Calculated properties

CuO in P42/mmc, (101) surface, 7.6 Å film
functional: vdW-DF-cx
work function: 5.5 eV
experimental value: CuO (C2/c): work function 5.34 eV (photoelectric threshold of semiconductor, surface possibly not fully clean)

TiWSi4 in F222, (110) surface, 6.1 Å film
functional: PBE
density of states within about 0.2 eV of the Fermi level: 0.626 states/eV per atom

TiNbCN in P4/mmm, No. 123, (110) face, 4.3 Å film
functional: r2SCAN
remark: doubtful: it includes the strain energy of another functional's geometry
surface energy: 1.5 J/m²

HfTi2N3 in I4/mmm, neutral Ti vacancy, 30-atom cell
functional: PBEsol
density of states within about 0.4 eV of the Fermi level: 0.291 states/eV per atom

InGaN2 in R-3m
functional: PBEsol
lattice constant a: 3.136 Å
lattice constant c: 15.44 Å
density: 8.050 g/cm³
mean distance to the nearest neighbour: 2.188 Å
shortest distance between two atoms: 2.152 Å

Mg6CdZnO8 in P2/m, No. 10, neutral vacant Mg site (Va(Mg)) (site 4 of 4), 32-atom cell, from the pure elements
functional: r2SCAN
defect formation energy: 9.0 eV

Pb5S3Se2 in Immm, No. 71, (010) face, 6.1 Å film
functional: PBEsol
electron affinity: 3.1 eV

TiTaSiGe in Pmm2, No. 25, Al on the Ge site (Al(Ge)), 25% Al
functional: PBEsol+SOC
density of states within about 0.4 eV of the Fermi level: 0.525 states/eV per atom

gamma-gallium monoselenide, freestanding sheet, 3 layers
functional: rev-vdW-DF2
remark: doubtful
ionization potential: 5.5 eV
experimental value: GaSe (phase not stated): ionisation energy 5.4 eV

Zr3NbN4 in I4/mmm, No. 139
functional: LDA
density of states within about 0.4 eV of the Fermi level: 0.404 states/eV per atom

lead sulphite in Pnma, No. 62
functional: PBEsol
lattice constant a: 7.878 Å
lattice constant b: 5.463 Å
lattice constant c: 6.764 Å
density: 6.554 g/cm³
mean distance to the nearest neighbour: 1.739 Å
mean distance from Pb to its 9 nearest neighbours: 2.748 Å
experimental value: density 6.468 g/cm³

CuBiOTe in P4/nmm, No. 129, neutral Bi antisite on the Te site (Bi(Te)), 32-atom cell
functional: PBE
mean outward shift of the defect site's first shell of neighbours: 0.019 Å
largest shift of a host atom: 0.054 Å